First-principles data

formula, space group, case, functional, remark, formation energy from the elements [eV per atom]
Zr2VRe3, "P63/mmc, No. 194", -, DFT-LDA, doubtful: it includes the strain energy of another functional's geometry, -0.32
CdSn5O6, Pmm2, "sheet, 1 layer", DFT-LDA, doubtful: it includes the strain energy of another functional's geometry, -1.39